First-principles data

| Crystal | Space group | System | Theory | Remark | Defect formation energy [eV] |
|---|---|---|---|---|---|
| ordered Ge0.8Si0.2 | C2/m | Si_Ge^{×} (site 4 of 4), Si-rich environment, 30 atoms per supercell | GGA-PBEsol | doubtful: it includes the strain energy of another functional's geometry | 0.11 |
| Ga1 In2 Sb3 | P3m1 | Ga_In^{×} (site 2 of 2), +2% equibiaxial strain in (0001) ∥ cubic {111}, supercell size: 24 atoms, pure elemental reservoirs | PET-OMAD-S (machine-learned potential) | - | 0.01 |
| Ba1 Nb2 O6 Sr1 | Fm-3m | O_i^{×}, 30-atom supercell, referenced to the pure elements | GGA-PBE | doubtful: it includes the strain energy of another functional's geometry | -1.32 |
| Bi1 In2 Sb1 | P4mm | F_i^{×}, 32-atom supercell, referenced to the pure elements | vdW-DF-C09 | doubtful: it includes the strain energy of another functional's geometry | -2.36 |